DFT results

AsScSe2Te (R3m) by PBE+D3(BJ) -> cell volume per atom 24.0 Å³/atom
Cr6WO12 (#148) by PBE+U -> cell volume per atom 14.8 Å³/atom
Hg3ZnS2Se2 (#8) by r2SCAN (remark: doubtful) -> cell volume per atom 26.1 Å³/atom
CdSnO3 (#12) by r2SCAN -> cell volume per atom 13.7 Å³/atom
GeZnS2 (#99), at 6 GPa by rev-vdW-DF2 -> cell volume per atom 17.9 Å³/atom
CuAu-ordered InGaP2 (#115), -2% biaxial strain in the (001) plane by PET-OMat-S (machine-learned potential) -> cell volume per atom 23.0 Å³/atom
Ge3SiO8 (R-3), +2.4% biaxial strain in the (0001) plane by rigid-ion Morse (force field) -> cell volume per atom 8.9 Å³/atom
Hf2TiNbN4 (#31) by PBE -> cell volume per atom 11.0 Å³/atom